When an iodine-for-selenium substitution (I_Se) in ordered Mg0.5Zn0.5Se (P-4m2, tetragonal) (ordered alloy) is calculated with HSE06 hybrid DFT (remark: this method missed its lab check), the highest stable charge is 1 e and the lowest stable charge is 0.00 e.
We ran r²SCAN with HSE06 band edges on a scandium-for-hafnium substitution (Sc_Hf) in hafnon (HfSiO4) (remark: a further charge may be stable; this method missed its lab check) and found that its highest stable charge is 0.00 e and its lowest stable charge is -1 e.
When a rhodium-for-gallium substitution (Rh_Ga) in ordered Ga0.5Al0.5Sb (P-4m2, tetragonal) (ordered alloy) is calculated with r²SCAN+rVV10 with HSE06 band edges (remark: a lower state may be missing), the highest stable charge is 1 e.
When a rhenium-for-aluminum substitution (Re_Al) in ordered In0.5Al0.5P (P-4m2, tetragonal) is calculated with DD-RSH-CAM (remark: a charge may not be stable), the highest stable charge is 2 e.
We ran DD-RSH-CAM on a lithium-for-aluminum substitution (Li_Al) in ordered Ga0.125Al0.875N (Cm, monoclinic) (ordered-alloy cell, site 2a, N coordination number 4, mean interatomic distance to these N atoms 1.90 Å) (remark: a lower state may be missing; a further charge may be stable) and found that its highest stable charge is 4 e and its lowest stable charge is -2 e.
We ran HSE06 hybrid DFT on an iron-for-indium substitution (Fe_In) in ordered In0.25Al0.75As (P-43m, cubic) (ordered alloy) (remark: this method missed its lab check) and found that its highest stable charge is 0.00 e and its lowest stable charge is -1 e.
When interstitial Ar in Si2CN4 (Aea2) is calculated with HSE06 hybrid DFT (remark: the carriers may be the host's own; a lower state may be missing; this method missed its lab check), the highest stable charge is 0.00 e.
We ran HSE06 hybrid DFT on a silicon-for-magnesium substitution (Si_Mg) in MgAl2O4 spinel (remark: a further charge may be stable) and found that its highest stable charge is 2 e and its lowest stable charge is 0.00 e.
We ran DD-RSH-CAM on Nb on Ba's site in tetragonal BaTiO3 (P4mm) (remark: the perfect host is probably unstable at 0 K; a further charge may be stable) and found that its highest stable charge is 3 e and its lowest stable charge is 0.00 e.
When Sn on As's site in Al4Sb3As (P-43m) (an ordered alloy) is calculated with DD-RSH-CAM (remark: this method missed its lab check), the highest stable charge is 0.00 e and the lowest stable charge is -1 e.
When interstitial Ag in Zn4SeS3 (P-43m) (an ordered alloy) is calculated with r²SCAN with HSE06 band edges (remark: a lower state may be missing; a further charge may be stable), the highest stable charge is 1 e and the lowest stable charge is -1 e.
When interstitial lithium (Li_i) in rhombohedral Bi2Se3 is calculated with DD-RSH-CAM (remark: a lower state may be missing; this method missed its lab check), the highest stable charge is 1 e and the lowest stable charge is 0.00 e.
When an arsenic-for-magnesium substitution (As_Mg) in ordered Mg0.75Cd0.25Te (P-43m, cubic) (ordered alloy) is calculated with DD-RSH-CAM (remark: a further charge may be stable), the highest stable charge is 1 e.
When an arsenic-for-oxygen substitution (As_O) in ordered PbZr0.5Ti0.5O3 (R3m, rhombohedral) (at the 9b position, nearest neighbors 1 Zr, 1 Ti and 1 Pb, mean distance 2.19 Å) is calculated with DD-RSH-CAM (remark: a further charge may be stable; this method missed its lab check), the highest stable charge is 7 e.